Si$_2$H$_6$* dissociation into SiH$_3$SiH$_2$* and H* on the Si-terminated (112) surface of tetragonal WSi$_2$ with 8.0 preadsorbed Cl atoms per nm², 1.24 nm² cell | rev-vdW-DF2 (remark: not checked against measurements; the surface itself rearranges; the layer rearranges into a lower form than its reference; the layer rearranges into a higher form than its reference, and a lower one may exist; the layer has a lower arrangement that the search missed; may include a further rebuilding of the surface) | reaction energy at infinite separation of the adsorbed species 0.48 eV
SiICH$_3$* → CH$_3$* + SiI* on the Si-terminated ZrSi$_2$(021) surface (c < a < b) | optB88-vdW//rev-vdW-DF2 (remark: not checked against measurements) | reaction energy at infinite separation of the adsorbed species -0.49 eV
clean GaAs(001)-c(4×4)β, reaction NH2N(CH3)2(g) → NH2* + N(CH3)2* (dissociative adsorption) at the two atoms of one dimer (bare As and bare As), the dimer is the middle one of its block, 1.28 nm² cell | r2SCAN+rVV10 (remark: not checked against measurements; other bonds change too) | energy of reaction, from isolated reactants to product -0.13 eV
SiH$_3$Br* → SiH$_2$Br* + H* on the Sc/Si-terminated ScSi(010) surface (lattice constants c < a < b) | RPBE//rev-vdW-DF2 (remark: not checked against measurements; a bond is so stretched that an adsorbate may be little more than its pieces) | reaction energy at infinite separation of the adsorbed species -0.60 eV
decomposition of surface-bound Al(C$_2$H$_5$)Cl to surface-bound AlCl and C$_2$H$_5$ on aluminum-terminated Ni$_2$Al$_3$(10$\bar{1}$1) | rev-vdW-DF2 (remark: this method puts whole depositions too far uphill) | reaction energy at infinite separation of the adsorbed species -0.42 eV
MgF2(110), ligand transfer F* + AlCl(CH3)2 → Cl* + AlF(CH3)2, which hands Cl to a top Mg atom (originally bonded to 5 F), 1.58 nm² cell | HSE06-D3(BJ)//r2SCAN+rVV10 (remark: not checked against measurements; the ligand ends on another atom) | overall reaction energy, separated reactants to separated products 0.08 eV
CHCNH(a) → CHCN(a) + H(a) on CoSi$_2$(110)-Co/Si | rev-vdW-DF2 (remark: not checked against measurements) | reaction energy at infinite separation of the adsorbed species -0.01 eV
GaP (110) surface, no adsorbates, etch step (*Br)(*P)GaBr2 → the surface without it + GaBr3(g) (GaBr3 leaving; once the site has reacted with 3 Br2), 1.25 nm² cell | HSE06-D3(BJ)//r2SCAN+rVV10 (remark: not checked against measurements) | E$_{rxn}$ to the isolated products 1.48 eV